First-principles data

| crystal | space group | case | method | remark | result |
|---|---|---|---|---|---|
| tausonite (STO) | - | La replacing Sr (LaSr) | r²SCAN with HSE06 band edges + a hydrogenic model with r²SCAN's band mass | less sure for a partly filled d or f shell; the host's gap is unsure; this method missed its lab check | (+/0) defect level above the top of the valence band 3.33 eV; (+/0) defect level below the bottom of the conduction band 0.00 eV |
| HZO | P2_1 | H interstitial defect (H_i), an ordered alloy | r²SCAN with HSE06 band edges | a lower state may be missing; the carriers may be the host's own; the host's gap may be too narrow; the carriers probably lie mostly on the host's atoms | (+/-) defect level above the top of the valence band 3.91 eV; (+/-) defect level below the bottom of the conduction band 1.80 eV |
| GaAl7N8 | Cm | Mo replacing Ga (MoGa), an ordered alloy | DD-RSH-CAM | less sure for a partly filled d or f shell | (3+/2+) defect level above the top of the valence band 1.37 eV; (3+/2+) defect level below the bottom of the conduction band 4.62 eV; (2+/+) defect level above the top of the valence band 1.93 eV; (2+/+) defect level below the bottom of the conduction band 4.06 eV; (+/0) defect level above the top of the valence band 4.25 eV; (+/0) defect level below the bottom of the conduction band 1.74 eV |
| monoclinic ZrO2 | P21/c | W on Zr's site, in its lowest form at each charge | DD-r²SCAN | not checked against measurements | (2+/+) defect level above the top of the valence band 3.25 eV; rate of change with pressure of ET − EV for the (+2/+1) level 9 meV/GPa; d[EC − ε(+2/+1)]/dP -7 meV/GPa |
| PZT 50/50 | R3m | Mo interstitial defect (Mo_i) | DD-RSH-CAM | a lower state may be missing; less sure for a partly filled d or f shell; this method missed its lab check | (+/0) defect level above the top of the valence band 3.52 eV; (+/0) defect level below the bottom of the conduction band 0.87 eV |
| GeSi3 | P-4m2 | Ca replacing Si (CaSi), an ordered alloy, on the 2g site with 2 Si + 2 Ge neighbours at a mean 2.38 Å | HSE06 | may be too deep; a charge may not be stable; this method missed its lab check | (-/2-) defect level above the top of the valence band 0.75 eV; (-/2-) defect level below the bottom of the conduction band 0.17 eV |
| zinc-blende aluminum arsenide | - | Ge replacing Al (GeAl), in its lowest form at each charge | r²SCAN | not checked against measurements | (+/0) defect level above the top of the valence band 1.56 eV; rate of change with pressure of ET − EV for the (+1/0) level 31 meV/GPa; d[EC − ε(+1/0)]/dP -50 meV/GPa |
| alpha-aluminum oxide | - | Ca replacing Al (CaAl), net spin 1 μB at charge 0 and 0 μB at charge -1 | HISS | this method missed its lab check | (0/-) defect level above the top of the valence band 1.40 eV; (0/-) defect level below the bottom of the conduction band 8.05 eV |
| 4H-silicon carbide | P6_3mc | complex of B replacing C and P replacing C (BC–PC), in its lowest form at each charge | HSE06 | its two charges lie on unlike sites or axes; not checked against measurements | (+/0) defect level above the top of the valence band 0.51 eV; rate of change with pressure of ET − EV for the (+1/0) level 5 meV/GPa; d[EC − ε(+1/0)]/dP -3 meV/GPa |
| cuprite (copper(I) oxide) | - | Al replacing Cu (AlCu) | G0W0 from r²SCAN + r²SCAN relaxation energies | spin-orbit coupling matters here, and is left out; not converged with the cell's size; not checked against measurements | (2+/+) defect level above the top of the valence band 0.11 eV; (+/0) defect level above the top of the valence band 0.99 eV |
| In4AsP3 | P-43m | Ta interstitial defect (Ta_i), an ordered alloy | DD-RSH-CAM | a lower state may be missing; spin-orbit coupling matters here, and is left out; less sure for a partly filled d or f shell; a charge may not be stable; this method missed its lab check | (4+/3+) defect level above the top of the valence band 0.37 eV; (4+/3+) defect level below the bottom of the conduction band 0.81 eV |
| IGZO | P2/m | complex of Mg replacing Zn and a native O interstitial (Mg_Zn–O_i), with its cations ordered, in its lowest form at each charge | r²SCAN | the pair may not be bound; not checked against measurements | (0/2-) defect level above the top of the valence band 1.62 eV; rate of change with pressure of ET − EV for the (0/-2) level -11 meV/GPa; d[EC − ε(0/-2)]/dP 31 meV/GPa |
| tetragonal hafnia | - | H replacing O (HO) | DD-RSH-CAM | the carriers may be the host's own; this method missed its lab check | (3+/+) defect level above the top of the valence band 3.96 eV; (3+/+) defect level below the bottom of the conduction band 3.35 eV |
| Sn-substitutional Ge in freestanding ML SnO | - | - | dielectric-dependent range-separated hybrid r²SCAN | an unsure charge correction; such values missed their lab check | (2+/0) defect level above the top of the valence band 1.37 eV; (2+/0) defect level below the bottom of the conduction band 4.25 eV; ε(+2/0) vs. vacuum -5.68 eV |
| interstitial Al in amorphous Y2O3 | - | mean over cells' lowest sites | PBEsol on r²SCAN geometries | not checked against measurements; a learned potential made the glass; charge or spin leaves the guest in some cells; a charge between them is left out, as it didn't stay on the guest | (3+/+) defect level above the top of the valence band 3.01 eV |
| h-boron nitride | - | W interstitial defect (W_i) | G0W0 from r²SCAN + r²SCAN+rVV10 relaxation energies | a lower state may be missing; spin-orbit coupling matters here, and is left out; less sure for a partly filled d or f shell; the host's gap may be too narrow; not converged with the cell's size; not checked against measurements | (+/0) defect level above the top of the valence band 3.13 eV |